Calculated properties

rev-vdW-DF2 gives the band of the bend of OH bonded to Si (the higher in wavenumber of 2 such; one mode per cell) at the reacting site after the step O-H* + SiMe3(NMe2) → O-SiMe3* + HNMe2 on α-quartz SiO₂(0001) with 9.7 geminal silanols per nm² (cell area 1.4 nm²) (remark: such values missed their lab check in r2SCAN+rVV10; the product may have lower forms) a vibrational frequency in the harmonic approximation of 1054 cm-1.